[rev-vdW-DF2] O_S defect in a free-standing 1T-ZrS2 monolayer: most stable charge with Fermi level in mid gap = 0.00 e
[HSE06] Ni_Pt defect in a free-standing 1T-PtSe2 monolayer: most stable charge with Fermi level in mid gap = 0.00 e, highest stable charge = 0.00 e, lowest stable charge = -1 e
[rev-vdW-DF2] Pt on Pd's site in free-standing monolayer PdS2 (pentagonal): most stable charge with Fermi level in mid gap = 0.00 e
[r2SCAN+rVV10] an adatom of Ni on free-standing monolayer 2H-MoSe2: most stable charge with Fermi level in mid gap = 0.00 e
[rev-vdW-DF2] Pt substituting for N in free-standing single-layer h-BN: most stable charge with Fermi level in mid gap = 0.00 e
[r2SCAN+rVV10] Te on Se's site in free-standing monolayer GaSe: most stable charge with Fermi level in mid gap = 0.00 e
[rev-vdW-DF2] in-plane O_S + V_S pair in a suspended 2H-MoS2 monolayer: most stable charge with Fermi level in mid gap = 0.00 e
[dielectric-dependent range-separated hybrid r2SCAN] H adatom on a freestanding 2H-MoTe2 monolayer: most stable charge with Fermi level in mid gap = 1 e, highest stable charge = 1 e, lowest stable charge = -1 e
[rev-vdW-DF2] Au adatom on a freestanding 2H-WSe2 monolayer: most stable charge with Fermi level in mid gap = 0.00 e
[rev-vdW-DF2] vacancy of S beside a vacancy of S across the layer in free-standing monolayer 2H-WS2: most stable charge with Fermi level in mid gap = 0.00 e
[rev-vdW-DF2] 1T-SnSe2 (monolayer, free-standing), defect: Sb adatom (remark: a further charge may be stable): most stable charge with Fermi level in mid gap = 1 e
[rev-vdW-DF2] B_S defect in a free-standing 1T-HfS2 monolayer (remark: a further charge may be stable): most stable charge with Fermi level in mid gap = 1 e